Simulation summary

| Crystal | Case | Theory | Remark | Result |
|---|---|---|---|---|
| rearranged, initially bare monoclinic HfO2(001) surface in which 2.8 O atoms per nm² have each been replaced by 2 Br | A = 1.05 nm² per surface cell | r2SCAN+rVV10 | a rebuilt layer, which a real surface needn't reach; from a provisional projection | mean ICOHP of the intact back bonds to O before the modification (surface Hf bonded to 2 Br of the added atoms) -4.86 eV; mean ICOHP of the intact back bonds to O after the modification (surface Hf bonded to 2 Br of the added atoms) -5.02 eV |
| pristine bixbyite-type In2O3(111) after adsorption of 20.3 H/nm² | A = 1.78 nm² per surface cell | r2SCAN+rVV10 | a rebuilt layer, which a real surface needn't reach; electrons probably enter the slab's conduction band, so it's sensitive to the cell and method; from a provisional projection | mean ICOHP of the intact back bonds to O before the modification (surface In bonded to 1 H of the added atoms) -3.69 eV; mean ICOHP of the intact back bonds to O after the modification (surface In bonded to 1 H of the added atoms) -3.25 eV |
| a-InGaZnO4 with surface OH (rearranged structure) after OH → Br exchange at 6.9 sites/nm² | A = 1.16 nm² per surface cell | r2SCAN+rVV10 | a rebuilt layer, which a real surface needn't reach; from a provisional projection; one patch of a glass that a learned potential made | mean ICOHP of the intact back bonds to O before the modification (surface In bonded to 3 Br of the added atoms) -3.41 eV; mean ICOHP of the intact back bonds to O after the modification (surface In bonded to 3 Br of the added atoms) -3.50 eV |
| initially pristine α-quartz SiO2(0001) siloxane surface in which 1.4 oxygen atoms per nm² have each been exchanged for 2 Cl | A = 1.44 nm² per surface cell | r2SCAN+rVV10 | a rebuilt layer, which a real surface needn't reach; from a provisional projection | mean ICOHP of the intact back bonds to O before the modification (lifted surface Si bonded to 2 Cl of the added atoms) -9.18 eV; mean ICOHP of the intact back bonds to O after the modification (lifted surface Si bonded to 2 Cl of the added atoms) -8.56 eV |
| initially clean α-Al2O3(0001) surface after adsorption of 7.3 HCl molecules per nm² | A = 1.37 nm² per surface cell | r2SCAN+rVV10 | a rebuilt layer, which a real surface needn't reach; from a provisional projection | mean ICOHP of the intact back bonds to O before the modification (surface Al bonded to 1 Cl of the added atoms) -6.94 eV; mean ICOHP of the intact back bonds to O after the modification (surface Al bonded to 1 Cl of the added atoms) -5.76 eV |